Simulation summary

crystal, space group, method, remark, result
trigonal Cs2GdHoSe4, "P-3m1, No. 164", r2SCAN+rVV10, 4f levels left out, formation energy relative to the convex hull 1 meV atom⁻¹; density 5.87 g/cm3; total magnetic moment without the Ho 4f contribution 0.00 μB per formula unit
trigonal Sc2MnZn6, "P-3m1, No. 164", r2SCAN, -, electronic DOS at the Fermi energy 0.61 per eV per atom
monoclinic CsRbSiSe2S, "C2/m, No. 12", r2SCAN+rVV10, -, VBM-referenced center of mass of the occupied Se 4p partial DOS -1.14 eV; S 3p orbital occupancy per atom 4.7; VBM-referenced center of mass of the occupied S 3p partial DOS -2.87 eV
tetragonal KFe2As2, "I4/mmm, No. 139", r2SCAN, -, mean K Bader volume 21.0 Å^3; mean Fe Bader volume 13.3 Å^3; mean As Bader volume 30.2 Å^3